DFT results

RPA@r²SCAN gives Mg2BC2 (I4/mmm) (remark: doubtful: it includes the strain energy of another functional's geometry) a mixing energy relative to Mg2C3 and Mg2B3 in the C2/m structure of -161.5 meV per atom.